B3LYP-D4/C-PCM with 12 explicit outer waters run on [Hf(CH3O3S)(OH)3(H2O)2](aq), octahedral, singlet, ligand bound by 1 sulfuryl O; ligand, in any protonation state: methanesulfonate finished: mean bond length from Hf to the ligand's sulfuryl O = 2.193 Å, mean bond length from Hf to hydroxide = 2.024 Å, mean bond length from Hf to water = 2.259 Å, number of hydrogen bonds donated to the outer waters = 4, number of hydrogen bonds accepted from the outer waters = 7
B3LYP-D4/C-PCM with 12 explicit outer waters run on [Hf(SO4)2(H2O)4](aq), dodecahedral, singlet, ligand bound by 4 sulfuryl O; ligand, in any protonation state: sulfate finished: mean bond length from Hf to the ligand's sulfuryl O = 2.242 Å, mean bond length from Hf to water = 2.195 Å, number of hydrogen bonds donated to the outer waters = 6, number of hydrogen bonds accepted from the outer waters = 7